Simulation summary

orthorhombic TaSbO4 (space group Pbcn) | r2SCAN+rVV10 | formation energy: -2.32 eV/atom
hexagonal BTe (space group P6_3/mmc) | optB86b-vdW | formation energy: 0.21 eV/atom
antiperovskite TlTi3C | DFT-r2SCAN | formation energy: -0.53 eV/atom
CoNi47Ge16 (space group I4/mmm) | DFT-r2SCAN | formation energy: -0.24 eV/atom
orthorhombic AlCdCuS3 (space group C222) | DFT-HSE06 | formation energy: -0.89 eV/atom
monoclinic ordered Hg0.5Cd0.5O (space group C2/m) | r2SCANh | formation energy: -0.83 eV/atom
C40 tungsten disilicide | DFT-r2SCAN | formation energy: -0.24 eV/atom [measured: WSi2 (I4/mmm): formation enthalpy -94.1 kJ/mol (298 K)]
Ti8ON3 (space group C2/m) | DFT-PBEsol | formation energy: -1.54 eV/atom